Calculated properties

formula; symmetry; case; theory; remark; ⁶⁹Ga isotropic hyperfine coupling [MHz]; axial hyperfine coupling constant b of ⁶⁹Ga (with A∥ = a + 2b) [MHz]
monoclinic gallia; -; Cr incorporated on the Ga sublattice, charge +2, spin 1/2, on the Ga site with 4 O at a mean 1.84 Å, about Cs symmetry, nucleus: Ga with 4 O at 1.82 to 1.92 Å, 3.06 Å from the atom with the most spin, mean of 2 alike; hybrid DFT (HSE06); the isotropic part lacks core polarization; 37.8; 3.27
gallium mononitride; -; Ga-on-N antisite, charge -1, spin 1/2, about Cs symmetry, nucleus: Ga with 4 N at 1.91 to 1.95 Å, 4.94 Å from the atom with the most spin, mean of 2 alike; r2SCAN on HSE06 geometries; "the isotropic part lacks core polarization; in a test radical the isotropic part was over 25% off the all-electron value"; 36.3; 2.83
indium gallium zinc oxide; #10; Tc incorporated on the Ga sublattice, Ga and Zn ordered in rows, charge +3, spin 1/2, about Cs symmetry, nucleus: Ga with 4 O at 1.84 to 1.91 Å, 3.3 Å from the atom with the most spin; r2SCAN on HSE06 geometries; "the isotropic part lacks core polarization; in a test radical the isotropic part was over 25% off the all-electron value"; 47.0; 2.64